Computed values

compound; space group; system; method; remark; result
Y2Rh3Ge; R-3m, No. 166; -; HSE06; not checked against measurements; "a-axis ρ₀λ figure of merit in the constant-mean-free-path approximation 20.8 ×10⁻¹⁶ Ω m²; resistivity–mean free path product for transport along c, constant-λ approximation 8.26 ×10⁻¹⁶ Ω m²; direction-averaged ρ₀λ product (constant mean free path approximation) 13.8 ×10⁻¹⁶ Ω m²"
Mo(110) whose terrace holds 8.0 F atoms per nm²; -; etch step *MoOF + *F → MoOF2(g) (the Mo is an adatom, and takes F from the terrace), simulation cell with a 1.12 nm² cross-section parallel to the surface; r2SCAN+rVV10; "other bonds change too; the open-shell product is less sure"; zero-point contribution to ΔE_rxn to the separated products -0.04 eV
α-Si3N4; -; Ba atom occupying a Si lattice site, 6c Wyckoff site, 4 N neighbors, mean distance 1.74 Å; r2SCAN; -; "number of unpaired electrons in the 0 charge state 0.0; number of unpaired electrons in the -1 charge state 1; number of unpaired electrons in the -2 charge state 0.0"
clean RuAl(110); -; "C atom (bonded to F and 2 C, and to Ru of the surface; one of 2 alike) of intact adsorbed hexafluorobutadiene, coverage = 1.00/nm2"; r2SCAN ΔSCF on r2SCAN+rVV10 geometries; "its lab check passed, but had no case like this; at best metastable, as a reacted form is lower"; C 1s XPS peak position on a Fermi-referenced binding-energy scale calibrated with one measured line 286.00 eV
magnesium–titanium neutral-atom pair in isolation; -; lowest state found, positive when the dipole vector (− to +) points toward Ti; scalar-relativistic r2SCAN; -; "dipole moment with the atoms 0.15 Å apart -1.60 D; dipole moment with the atoms 0.2 Å apart -1.80 D; dipole moment with the atoms 0.25 Å apart -1.68 D; dipole moment with the atoms 0.3 Å apart 4.96 D; dipole moment with the atoms 0.35 Å apart 2.89 D; dipole moment with the atoms 0.4 Å apart 2.39 D"
4H-SiC; P63mc; interstitial C next to interstitial C, 4H polytype, charge 0, Cs symmetry, local vibrational mode: the 3rd highest of 7, mainly a stretch of C-C; r2SCAN; -; "mode kinetic energy fraction on the second of the defect's two C atoms 0.49; E_kin(atom)/E_kin(mode) for one C at 1.44 Å from the defect C 0.35; fractional contribution of one of the defect's two carbon atoms to the kinetic energy of the mode 0.10; E_kin(atom)/E_kin(mode) for one C at 1.42 Å from the defect C 0.04; inclination to the c axis of the motion of the other atom of the defect's carbon pair 72 degrees"
OH-terminated amorphous SiO2 (4.1 OH nm⁻²); -; "RuO4 adsorbed on a full inhibitor layer of 2,2,6,6-tetramethyl-3,5-heptanedione (enol) (bound by Hthd + OH* → C11H19O2* + H2O; 1.4 per nm²), less one molecule per cell,, cell footprint 1.45 nm²"; HSE06-D3(BJ)//r2SCAN+rVV10; "not checked against measurements; one patch of a glass that a learned potential made; the slab has a lower form"; adsorption energy for molecular (undissociated) adsorption, negative if favorable -0.59 eV
the reaction N(CH3)2* → CH3NCH2* + H* on N/Ti-terminated TiN(100); -; -; harmonic transition-state theory on RPBE//rev-vdW-DF2; the saddle has no imaginary mode on a rigid slab; "log10(kf/s⁻¹) at 200 °C 1.1; log10(kf/s⁻¹) at 300 °C 3.1; log10(kf/s⁻¹) at 400 °C 4.4; log10(k_rev/s⁻¹) at 300 °C, per site at unit coverages 11.6"
amorphous HfO2 with 6.7 OH per nm²; -; reaction O-H* + MoO2Cl2 → O-MoO2Cl* + HCl, 1.19 nm² cell; r2SCAN+rVV10; "this method missed its lab check on barriers; a lower path may exist; one patch of a glass that a learned potential made"; "activation energy from the adsorbed state 0.81 eV; saddle-point energy relative to the isolated reactants -1.11 eV"
W; Im-3m, No. 229; freestanding 4.04-nm-thick (110)-oriented thin film, 18 ML, T = 300 K, I ∥ [1-1-1]; RPBE on rescaled r2SCAN geometries; not checked against measurements; "conductance per unit width in the ballistic limit 47.4 G₀/nm; ballistic Landauer conductance per cross-sectional area G/A 0.903 ×10¹⁵ S/m²; per-area ballistic conductance ratio (G/A)/(G/A)_bulk 1.05; fraction of bulk conductivity at the same constant scattering time 0.926"
Mo(cyclo[CCHCHCHCHCH]) adsorbed on Si-terminated tetragonal MoSi2(112); -; -; RPBE//rev-vdW-DF2; the same calculation in rev-vdW-DF2 missed its lab check; formation energy E_f with respect to solid molybdenum and gaseous CH4 and H2 6.42 eV
unimolecular gas-phase decomposition of C3F3 to CF2 + C2F; -; parent molecule: trifluoropropargyl radical; PBE0-D3(BJ)//ωB97X-D3(BJ); not checked against measurements; dissociation energy at 0 K 4.45 eV
amorphous indium gallium zinc oxide with an atomic ratio of In:Ga:Zn = 4:2:3; -; "O atom (bonded to 3 Ga and 1 Zn; 4.00 Å from the defect) at interstitial H (charge -1; as a hydroxyl; nearest metals Zn at 2.7 Å, Ga at 2.7 Å, Zn at 2.7 Å, In at 2.8 Å and In at 3.0 Å)"; HSE06 on r2SCAN geometries; "such values missed their lab check; a learned potential made the glass; metals trap two of the electrons, and in HSE06 such forms are almost never as stable as charge +1; includes a lasting rearrangement of the glass"; ¹⁷O C_Q 2.48 MHz
reaction Ni(Me-amd)* → Ni(CH3NC(CH3)NCH2)* + H* on Ni/Si-terminated NiSi(111); -; Me-amd: N,N'-dimethylacetamidinate; RPBE//rev-vdW-DF2; the barrier may be too low, as DFT didn't follow the whole path; activation energy from the adsorbed reactant 1.48 eV
oxygen vacancy point defect in non-crystalline In2O3; -; independent structural model 3 with 180 atoms; r2SCAN + transition-state theory; "a learned potential made the glass; not checked against measurements"; "activation energy of the defect diffusion coefficient, charge +2, 100–400 °C 1.16 eV; common logarithm of the pre-exponential diffusion constant D₀ in cm² s⁻¹, charge state +2, 100 to 400 °C -1.8"
amorphous-phase InGaZnO4; -; "O atom (bonded to 1 In and 2 Zn; 3.40 Å from the defect) at an O vacancy (charge 0; the missing O was bonded to 2 In and 1 Zn; nearest metals Zn at 1.7 Å, In at 1.8 Å, In at 2.2 Å, Zn at 2.7 Å and Zn at 3.1 Å)"; LAK on r2SCAN geometries; "such values missed their lab check; a learned potential made the glass"; ¹⁷O C_Q 4.18 MHz